DFT results

PET-OMAD-S+D3(BJ) (machine-learned potential) run on SnGeS2Se2 (P3m1), neutral Ge interstitial, 24-atom cell, from the pure elements finished: formation energy = -0.02 eV
HSE run on SrCa2Cu9 (C2/m), (100) surface, 12.6 Å film (remark: doubtful: the k-mesh, or the interpolation on it, may be too coarse) finished: DOS near EF (about ±0.2 eV) = 0.280 states/eV per atom
GGA-PBEsol run on Cu7Al3 (C2/m), (110) surface, 7.1 Å film finished: DOS near EF (about ±0.2 eV) = 0.281 states/eV per atom
revTPSS run on F1 H2 K2 Rb1 (I4/mmm), (1 1 0) surface, film thickness 11.2 Å (remark: doubtful: it includes the strain energy of another functional's geometry) finished: specific surface energy = 0.13 J/m^2
r²SCAN run on WC-type HfS, P_S, on 1 of 18 sublattice sites finished: lattice constant a = 3.398 angstrom, c-axis length = 3.437 angstrom, mean dopant-site bond length (CN = 6) = 2.597 angstrom, change in average atomic volume = 0.380 %
LDA run on C40 CrSi2, Cl_Si, on 1 of 18 sublattice sites (remark: doubtful: it includes the strain energy of another functional's geometry) finished: energy of substitution = 3.90 eV
GAM run on Ag2 Ga2 Zn3 (C2/m), (0 0 1) surface, film thickness 19.6 Å (remark: doubtful: it includes the strain energy of another functional's geometry) finished: specific surface energy = 0.68 J/m^2
PET-OMat-S (machine-learned potential) run on SrAgCuGe2 (I-4m2), neutral Ag interstitial, 25-atom cell, from the pure elements finished: formation energy = 1.56 eV
GGA-PBEsol run on Pd1 Pt9 Ti2 (P4/mmm), Cu_Pt (site 3 of 4), on 1 of 18 sublattice sites finished: DOS near EF (about ±0.4 eV) = 0.708 states/eV per atom
MACE-MPA-0 (machine-learned potential) run on Sc6Au5Ga (Cmmm), (010) surface, 21.4 Å film finished: specific surface energy = 0.97 J/m^2
HISS run on Ca2GaAl (Cmcm) finished: DOS near EF (about ±0.4 eV) = 0.433 states/eV per atom
PET-MAD-S 1.6 (machine-learned potential) run on Ti2Rh8Zn3InGa2 (I4/mmm) finished: atomic volume = 14.1 Å³/atom
PET-MAD-S 1.6 (machine-learned potential) run on Pd16AgAu (C2/m) finished: formation energy from the elements = 0.00 eV atom⁻¹
r²SCAN run on Mn3Si4 (I4/mmm), (001) surface, 9.2 Å film finished: average nearest-neighbor distance ⟨dNN⟩ = 2.359 angstrom, extent of the slab's atomic coordinates along the surface normal = 7.666 angstrom, shortest interatomic distance d_min = 2.315 angstrom
PET-MAD-S 1.6 (machine-learned potential) run on Cd3 Se1 Te4 Zn2 (Cm) finished: atomic volume = 31.0 Å³/atom
GGA-PBEsol run on Se6 Te1 Ti2, Sb_Te in a sheet, on 1 of 5 sublattice sites finished: energy of substitution = -0.53 eV
GGA-PBEsol run on In1 N1 Ti2 (R3m), (11-20) surface, film thickness 4.6 Å finished: work function = 3.77 eV
OFR2 run on Cd1 Pb3 Zr5 (P6_3/mcm), V_Cd (q = 0), calculated in a cell of 36 atoms finished: DOS near EF (about ±0.4 eV) = 0.794 states/eV per atom
SOGGA run on Ag1 Al3 Ta2 (P6_3/mmc), (10-10) surface, film thickness 4.5 Å (remark: doubtful: it includes the strain energy of another functional's geometry) finished: specific surface energy = 2.36 J/m^2
vdW-DF3-opt1 run on Hf2 Ta3, (001)-oriented film, t_film ≈ 9 Å, surface ∥ parent {433}_cubic finished: work function = 3.62 eV
PET-OMat-S (machine-learned potential) run on Au3 C6 K2 Na1 (C2/m) finished: formation energy from the elements = 0.13 eV atom⁻¹
BEEF-vdW run on MgYCu2 (Fm-3m), La substituting for Y, 1 in 8 finished: DOS near EF (about ±0.4 eV) = 0.665 states/eV per atom
HISS run on Al2B3P4As (R3m), (11-20) surface, 3.5 Å film finished: theoretical Eg = 1.79 eV
BEEF-vdW run on Al2 Ru1 (I4/mmm), vanadium replacing Al, on 1 of 18 sublattice sites (remark: doubtful: the moment doesn't fit the electron count, so bands are partly filled on this k-mesh) finished: theoretical gap between the highest occupied and lowest unoccupied levels = 0.000 eV